r2SCAN meta-GGA run on Zn8Se3Te5 [P3m1], Sb substituting for Te (site 5 of 5), 1 in 15 (remark: doubtful) finished: net spin moment of the cell = 0.427 μB, largest spin moment on one atom = 0.080 μB
vdW-DF-C09 run on La2Sn2O7 [Fd-3m], K substituting for La, 1 in 8 finished: net spin moment of the cell = 1.965 μB, largest spin moment on one atom = 0.228 μB
r2SCAN+rVV10 run on wolframite-type NiMoO4 [P2/c], Cd substituting for Ni, 1 in 4 (remark: not the ground state) finished: net spin moment of the cell = 6 μB, largest spin moment on one atom = 1.663 μB
r2SCAN+rVV10 run on gallium(III) arsenide, Ir replacing Ga, 1/16 substitution finished: net spin moment of the cell = 2 μB, largest spin moment on one atom = 0.847 μB
rVV10 run on monoclinic Bi2 O4 Sr1 [C2/m], Na replacing Sr, 1/4 substitution finished: net spin moment of the cell = 1 μB, largest spin moment on one atom = 0.340 μB
N12 run on rhombohedral F6 Ta1 Tl1 [R-3], neutral H interstitial, simulation box of 32 atoms finished: net spin moment of the cell = 0.998 μB, largest spin moment on one atom = 0.361 μB
r2SCAN+rVV10 run on triclinic Re2 Se1 Te3 [P-1], neutral Re-on-Se antisite, simulation box of 36 atoms finished: net spin moment of the cell = 3 μB, largest spin moment on one atom = 2.201 μB
DFT-LDA run on orthorhombic Br2 Cl2 Cs2 Pt1 [Pmm2], neutral Pt-on-Br antisite, simulation box of 28 atoms finished: net spin moment of the cell = 1 μB, largest spin moment on one atom = 0.588 μB
DFT (PBEsol) run on cubic H6 Os1 Sr2 [Fm-3m], neutral vacant Os site, simulation box of 72 atoms finished: net spin moment of the cell = 2 μB, largest spin moment on one atom = 0.130 μB
DFT (PBEsol) run on palmierite-type Ba3Nb2O8 [R-3m], Si substituting for O (2-fold site), 1 in 32 finished: net spin moment of the cell = 2 μB
PBEsol+SOC run on Mg3Cd3S2Se4 [P3m1], As substituting for S (next to 4 Mg), 1 in 8 finished: net spin moment of the cell = 0.979 μB, largest spin moment on one atom = 0.260 μB, largest orbital moment on one atom, in size = 0.006 μB
DFT (PBEsol) run on hexagonal In2 P2 Ra1 [P63/mmc], Pb replacing In, 1/12 substitution (remark: doubtful) finished: net spin moment of the cell = 0.334 μB, largest spin moment on one atom = 0.037 μB
DFT (PBEsol) run on Fe2Co3Ge [P-3m1], neutral Co vacancy (next to 5 Fe and 3 Ge), 36-atom cell finished: net spin moment of the cell = 56.36 μB, largest spin moment on one atom = 2.837 μB
rVV10 run on trigonal Mo1 Nb2 S8 Zr1 [P3m1], neutral Mo-on-Nb antisite (site 2 of 2), simulation box of 36 atoms (remark: doubtful) finished: net spin moment of the cell = 1.566 μB
r2SCAN+D3(BJ) run on gallium antimonide, Na replacing Ga, 1/16 substitution (remark: doubtful: the moment doesn't fit the electron count, so bands are partly filled on this k-mesh) finished: net spin moment of the cell = 0.889 μB, largest spin moment on one atom = 0.070 μB
WC run on palladium, Re at a substitutional site, Re doping level: 12.5% (remark: doubtful) finished: net spin moment of the cell = 0.002 μB
DFT (PBEsol) run on tetragonal Mn1 Sb2 Yb1 [P4/nmm], neutral vacant Sb site (8-fold site), simulation box of 32 atoms (remark: doubtful: the moment doesn't fit the electron count, so bands are partly filled on this k-mesh) finished: net spin moment of the cell = 0.511 μB, largest spin moment on one atom = 3.341 μB
DFT-LDA run on orthorhombic O7 Si2 Sr1 Ti1 [Cmcm], In replacing Ti, 1/4 substitution finished: net spin moment of the cell = 1 μB, largest spin moment on one atom = 0.913 μB
DFT-LDA run on cubic Mn1 Rh2 Sc1 [Fm-3m], Au replacing Rh, 1/16 substitution (remark: doubtful) finished: net spin moment of the cell = 35.86 μB
DFT-LDA run on Ba3V2O8 [R-3m], Zr substituting for V, 1 in 4 finished: net spin moment of the cell = 1 μB, largest spin moment on one atom = 0.384 μB
DFT (PBEsol) run on Mg2SiO4 [Fd-3m], Cd substituting for Si, 12.5% Cd finished: net spin moment of the cell = 2 μB, largest spin moment on one atom = 0.266 μB
DFT-LDA run on trigonal Cd1 Mg1 S1 Se1 [P3m1], Sb replacing S (site 3 of 3), 1/9 substitution finished: net spin moment of the cell = 1 μB, largest spin moment on one atom = 0.222 μB
HSE06 hybrid DFT run on FeRh4AuGa2 [P4/mmm], neutral Rh-on-Ga antisite (next to 4 Fe and 8 Rh), 32-atom cell (remark: doubtful) finished: net spin moment of the cell = 22.64 μB
DFT (PBEsol) run on cubic perovskite strontium metasilicate, H replacing O, 1/24 substitution finished: net spin moment of the cell = 1 μB, largest spin moment on one atom = 0.148 μB